Computed values

Crystal, Case, Theory, Remark, Result
one Cl atom replacing one O atom in amorphous Ga-Zn oxide (Ga:Zn atomic ratio 5:1), "at an O site originally bonded to Ga at 1.83 Å, Ga at 1.84 Å, Ga at 1.92 Å, Fermi level at the conduction band minimum, against ½Cl2 and ½O2", HSE06 (relaxed in HSE06), a learned potential made the glass; not checked against measurements; one site in one model, "E_form, charge state +1 3.87 eV"
interstitial H near the a-SiO2/a-InGaZnO4 interface in structure model 2, "0.6 Å into the amorphous InGaZnO4 from interface 1, bonded to 1 O at charge +1, bonded to 1 In + 1 Zn at charge -1, Fermi level at the VBM of amorphous InGaZnO4, against H2 molecules", DFT (r2SCAN), one site in one model; includes a wider rearrangement of the stack; not checked against measurements, E_form(q = +1) -2.34 eV
Pt(CH3)3 adsorbate on Pt(111), -, r2SCAN+rVV10//rev-vdW-DF2, the same calculation in rev-vdW-DF2 missed its lab check, "formation energy relative to Pt(s), CH4(g) and H2(g) 1.64 eV"
TaCp(CO) adsorbed on N-terminated ε-TaN(10-11), -, r2SCAN+rVV10//rev-vdW-DF2, the same calculation in rev-vdW-DF2 missed its lab check, "energy of formation from Ta(s), CH4(g), H2O(g) and H2(g) 4.29 eV"